Calculated properties

## monoclinic HfO2 (space group P21/c), F on O's site next to Lu on Hf's site, charge +1, spin 1/2, on the O site with 3 Hf at a mean 2.08 Å, about C1 symmetry, nucleus: O with 2 Hf at 2.13 to 2.15 Å and 1 Lu at 2.38 Å, with the most spin
PBEsol on HSE06 geometries results
Fermi contact hyperfine coupling a$_{iso}$ of ¹⁷O: -18.7 MHz
axial component of the ¹⁷O hyperfine tensor, (A∥ − A$_{iso}$)/2: -66.3 MHz
¹⁷O quadrupolar coupling constant C$_{Q}$: -7.36 MHz
∫(ρ↑ − ρ↓) dV over the atom's Voronoi cell: 0.452 electrons

## α-Al$_{2}$O$_{3}$, Ir substitutional on Al, charge -3, spin 1/2, about C1 symmetry, nucleus: O with 4 Al at 1.84 to 2.02 Å, 2.76 Å from the atom with the most spin
HSE06 results
remark: this charge is never the stable one
Fermi contact hyperfine coupling a$_{iso}$ of ¹⁷O: -77.3 MHz
axial component of the ¹⁷O hyperfine tensor, (A∥ − A$_{iso}$)/2: -9.32 MHz
¹⁷O quadrupolar coupling constant C$_{Q}$: 2.30 MHz
η: 0.19
∫(ρ↑ − ρ↓) dV over the atom's Voronoi cell: 0.080 electrons
local s-channel spin population (PAW-sphere projection): 0.009 electrons

## HfZrO4 (space group Pc), Si on Hf's site next to interstitial H, polar orthorhombic phase, Hf and Zr in alternate (001) planes, charge 0, spin 1/2, about C1 symmetry, nucleus: O with 1 Si at 1.66 Å and 2 Zr at 2.10 to 2.28 Å, 1.66 Å from the atom with the most spin
r2SCAN on HSE06 geometries results
remark: this charge is never the stable one; in a test radical the isotropic part was over 25% off the all-electron value
Fermi contact hyperfine coupling a$_{iso}$ of ¹⁷O: -40.4 MHz
axial component of the ¹⁷O hyperfine tensor, (A∥ − A$_{iso}$)/2: -9.06 MHz

## baddeleyite (ZrO$_{2}$), Sc substitutional on Zr, charge 0, spin 1/2, about C1 symmetry, nucleus: O with 2 Zr at 2.02 to 2.05 Å and 1 Sc at 2.15 Å, 2.74 Å from the atom with the most spin
DD-PBE0 on HSE06 geometries results
remark: a lower, rearranged state exists
Fermi contact hyperfine coupling a$_{iso}$ of ¹⁷O: -3.87 MHz
axial component of the ¹⁷O hyperfine tensor, (A∥ − A$_{iso}$)/2: -5.77 MHz
¹⁷O quadrupolar coupling constant C$_{Q}$: 0.81 MHz
∫(ρ↑ − ρ↓) dV over the atom's Voronoi cell: 0.032 electrons

## beta-Ga2O3 (space group C2/m), Au on Ga's site, charge +1, spin 1/2, on the Ga site with 6 O at a mean 2.00 Å, about C1 symmetry, nucleus: O with 3 Ga at 1.87 to 2.05 Å and 1 Au at 2.25 Å, 2.25 Å from the atom with the most spin
HSE06 results
Fermi contact hyperfine coupling a$_{iso}$ of ¹⁷O: -76.0 MHz
axial component of the ¹⁷O hyperfine tensor, (A∥ − A$_{iso}$)/2: -32.3 MHz
¹⁷O quadrupolar coupling constant C$_{Q}$: -1.98 MHz
η: 0.70
∫(ρ↑ − ρ↓) dV over the atom's Voronoi cell: 0.190 electrons
local s-channel spin population (PAW-sphere projection): 0.010 electrons

## hafnon (HfSiO$_{4}$), defect pair of a Hf vacancy defect and a P substitutional on Si, charge 0, spin 1/2, about C1 symmetry, nucleus: O with 1 Si at 1.63 Å and 2 Hf at 2.11 to 2.26 Å, 2.85 Å from the atom with the most spin
HSE06 results
remark: this charge is never the stable one
Fermi contact hyperfine coupling a$_{iso}$ of ¹⁷O: -3.38 MHz
axial component of the ¹⁷O hyperfine tensor, (A∥ − A$_{iso}$)/2: -2.92 MHz
¹⁷O quadrupolar coupling constant C$_{Q}$: 2.92 MHz
η: 0.87
∫(ρ↑ − ρ↓) dV over the atom's Voronoi cell: 0.014 electrons
local s-channel spin population (PAW-sphere projection): 0.001 electrons